Simulation summary

Within rev-vdW-DF2, the reaction RuI* → Ru* + I* on Ru/Si-terminated CsCl-type RuSi(110) is found to have a transition-state Ru–I bond length for the bond being broken of 3.96 Å, a ν_imag of the transition state (magnitude, slab frozen) of 36 cm^-1, a q_ads(TS), net Bader charge of -0.93 e and a ZPE correction to Ea,fwd of -0.01 eV.